DFT results

| Crystal | Symmetry | System | Method | Anharmonicity measure σ^A at 600 K without zero-point motion (SCPH, r2SCAN-corrected potential) |
|---|---|---|---|---|
| TlAgSb2Te4 | R-3m | temperature: 600 | self-consistent phonons (a learned potential corrected by r2SCAN, on DFT's structure as the potential relaxed it when warm) | 0.54 |